Calculations on monoclinic Rb2U2ZrS6 (space group No. 12) with r²SCAN+rVV10 yield an electrons per atom (filled shells, Rb 4p) of 6.0, a band centre from the Fermi level (filled shells, Rb 4p) of -12.33 eV, an electrons per atom (filled shells, U 6d) of 2.2, an electrons per atom (filled shells, U 5f) of 3.0, a band centre from the Fermi level (filled shells, U 5f) of -0.78 eV and an electrons per atom (filled shells, Zr 4d) of 2.6.
Calculations on monoclinic AgP2 (space group No. 14) with r²SCAN yield an electrons per atom (filled shells, Ag 4d) of 9.8, a band centre from the valence band top (filled shells, Ag 4d) of -4.82 eV, an electrons per atom (filled shells, P 3p) of 3.6 and a band centre from the valence band top (filled shells, P 3p) of -4.78 eV.
With r²SCAN+rVV10, we obtain for orthorhombic Na3Ca2YbBiSb2 (space group No. 38) an electrons per atom (filled shells, Yb 5d) of 1.5, an electrons per atom (filled shells, Yb 4f) of 13.9, a band centre from the valence band top (filled shells, Yb 4f) of -0.08 eV, an electrons per atom (filled shells, Bi 6s) of 1.7, a band centre from the valence band top (filled shells, Bi 6s) of -11.02 eV and an electrons per atom (filled shells, Bi 6p) of 4.6.
Calculations on Mg3AgAl3Ge2 (space group P-62m) with r²SCAN yield an electrons per atom (filled shells, Ge 4p) of 3.7 and a band centre from the Fermi level (filled shells, Ge 4p) of -3.35 eV.